Computed values

* Ta3Y2NdO12 (C2/c, monoclinic): HSE06 hybrid DFT (remark: 4f levels left out) calculated band gap with SOC 5.69 eV
* Mo2Ti3Ge3 (P6_3/mcm, hexagonal): r2SCAN meta-GGA shear elastic modulus 70 GPa, Young's modulus 185 GPa